Q: What does ωB97X-D3(BJ) give for the gas-phase oxidative addition Ru(cymene) + HI → RuH(cymene)I (cymene: p-cymene)?
A: The q_Hirshfeld(Ru) in the product is 0.27 e.

Q: What does rev-vdW-DF2 give for PF3 surface species on an MoSi2(112) slab (tetragonal, Si-terminated)?
A: The shortest P-Mo distance (adsorbate P, surface Mo) is 2.38 Å, the shortest P-Si distance (adsorbate P, surface Si) is 2.75 Å and the longest fluorine-phosphorus bond length in the adsorbate is 1.61 Å.

Task: estimate the r2SCAN result for a vacancy of O next to a vacancy of Sn in alpha-SnO (P4/nmm) (charge 0) (remark: such values missed their lab check, which had only other elements).
Answer: Sn 3d binding-energy shift from the defect-free crystal in the initial-state approximation (average of 2 atoms 2.9 Å from the defect center) 0.05 eV, initial-state Sn 3d core-level binding energy shift relative to the pristine crystal for an atom 3.0 Å from the defect center 0.08 eV, initial-state Sn 3d core-level binding energy shift relative to the pristine crystal for an atom 3.7 Å from the defect center -0.22 eV, initial-state Sn 3d ΔBE referenced to the defect-free host (1 atom, distance to defect center 3.8 Å, algebraic minimum over 2 nonequivalent sites at that distance) -0.24 eV, Sn 3d BE shift vs. defect-free bulk in the initial-state approximation (single atom 3.8 Å from the defect centre, higher-valued of 2 environments at this distance) -0.04 eV and initial-state Sn 3d ΔBE referenced to the defect-free host (1 atom, distance to defect center 3.9 Å, algebraic minimum over 2 nonequivalent sites at that distance) -0.11 eV

Task: estimate the ωB97M-V//ωB97X-D3(BJ) result for AlHF⁺ formation from gaseous AlHF2⁺ by neutral loss of F (remark: not checked against measurements).
Answer: E_diss at 0 K 2.45 eV